Simulation summary

## As substituting for Si at the Σ13 (510)[001] symmetric tilt grain boundary in diamond-cubic Si, charge state +1, one solute atom per 1.51 nm²
r²SCAN results
remark: not checked against measurements; no finite-size charge correction
segregation energy from a substitutional site in bulk Si (negative if bound) (most stable site): -0.19 eV

## La in place of Hf at the 180° domain wall on (010) in polar orthorhombic (Pca21) Hf0.5Zr0.5O2, with the tetragonal pattern reversed and the polar layers in register, which is locally Pbca, cations ordered in planes that alternate along c, at +1% biaxial strain across the polar axis, charge -1, defect at (0, 0, 0) of the non-polar parent's cell, one defect per 53 Å² of wall
LDA on r2SCAN+rVV10 geometries results
remark: not checked against measurements; uncorrected for its images' field, which can attract the wall
binding energy to the wall (positive if they attract): 0.073 eV
size of its energy difference between the two domains: 0.000 eV

## a free-standing (001) film of 10 cation layers cut from rutile (P42/mnm) GeO2, bare
r2SCAN on r2SCAN+rVV10 geometries results
remark: not checked against measurements
surface energy (mean of both faces): 2.30 J/m2
energy relative to the bulk rutile (P42/mnm) phase: 557.5 meV per cation
magnitude of the difference between its faces' vacuum levels: 0.01 eV

## ordered InAs$_{0.25}$P$_{0.75}$ in P$\bar{4}$3m, #215, C in an interstitial position (C$_\text{i}$), ordered alloy
HSE results
remark: a lower state may be missing; this method missed its lab check
lowest stable charge: 0.00 e

## neutral complex [Mn(SO$_{4}$)(H$_{2}$O)$_{5}$] in water, octahedral, sextet, ligand bound by 1 sulfuryl O; ligand, in any protonation state: sulfate
ωB97M-V/SMD//B3LYP-D4 with no outer waters results
HOMO energy: -9.227 eV
LUMO energy (may be a diffuse state): 0.468 eV
continuum solvation energy: -353.0 kJ/mol
dipole moment: 29.14 D

## Cl substituting for Si at the (011) twin boundary in C54 TiSi$_{2}$, solute coverage 0.88 nm⁻², axes a < b < c
r2SCAN + Landauer transport results
remark: this method missed its lab check on pure metals' clean boundaries
specific resistance added to the clean boundary's: 0.169 fΩ m²
specific resistance: 0.993 fΩ m²
mean electron reflection probability: 37.8 %
Landauer conductance per area: 0.3805 ×10¹⁵ S/m²

## amorphous InGaZnO_x (In/Ga/Zn molar ratio 10/1/1), O atom (bonded to 4 In at 2.13 to 2.44 Å), non-defective cell, melt-quench realization 1
r²SCAN results
remark: such values missed their lab check; a learned potential made the glass
quadrupole coupling C_Q of ¹⁷O: 1.70 MHz
field-gradient asymmetry η: 0.43

## twin boundary on (11$\bar{2}$3) in WC-type TaN
GGA-PBEsol results
remark: not checked against measurements
work of separation: 4.08 J/m²

## Ta2N in P-31m, Cu migration by the vacancy mechanism, on Ta's site, paired with a vacancy of Ta, rich limits set by the pure elements or spontaneous vacancies, ignoring other compounds
PBEsol on r2SCAN geometries results
remark: the same calculation in r2SCAN missed its lab check; diffusion in real samples may be far faster
activation energy of diffusion with equilibrium vacancies (Ta-rich): 5.92 eV
activation energy of diffusion with equilibrium vacancies (N-rich): 4.33 eV

## protonolysis reaction SiHCl$_{3}$(g) + CH$_{3}$CH(CH$_{3}$)OH(g) → SiCl$_{3}$OCH(CH$_{3}$)$_{2}$(g) + H$_{2}$(g)
ωB97X-D3(BJ) results
Si-H distance (reacting bond in the first reactant): 1.47 Å
Si-H Mayer bond order (reacting bond in the first reactant): 0.94
Hirshfeld charge on the Si in the first reactant: 0.35 e
H-O distance (reacting bond in the second reactant): 0.96 Å
H-O Mayer bond order (reacting bond in the second reactant): 0.98

## dissociation of ZrCl$_{4}$(CO) into ZrCl$_{3}$(CO) and Cl in the gas phase
PBE0-D3(BJ)//ωB97X-D3(BJ) results
remark: not checked against measurements
bond dissociation energy at 0 K: 4.32 eV

## InGaZnO$_{4}$ in the amorphous state, Ga atom (bonded to 4 O; 3.88 Å from the defect) at interstitial H (charge -1; as a hydroxyl; nearest metals Ga at 2.4 Å, Ga at 2.6 Å, Zn at 2.9 Å, In at 2.9 Å and Zn at 3.0 Å)
r²SCAN results
remark: such values missed their lab check; a learned potential made the glass; it may ionize in a larger cell; metals trap two of the electrons, and in HSE06 such forms are almost never as stable as charge +1; includes a lasting rearrangement of the glass
quadrupole coupling C_Q of ⁷¹Ga: -16.1 MHz
field-gradient asymmetry η: 0.35